First-principles data

With HSE06 ΔSCF on r2SCAN+rVV10 geometries, we obtain for a surface Hf atom (bonded to 3 O and 4 F, and to F of the adsorbate; 2.1 Å below the adsorbate-free surface's top heavy atom) beside intact adsorbed ClF3 on monoclinic HfO2(-111) fluorinated to 18.3 F atoms/nm² (adsorbed at a surface density of 0.76 × 10¹⁴ per cm²) (remark: its lab check passed, but had no case like this; the surface is metastable, as it has a lower form; partly dissociated, with a bond stretched by over 18%; a bond of the surface opens; less sure for a transition metal in a compound) a ΔE_B(Hf 4f7/2) relative to the substrate line of 1.04 eV.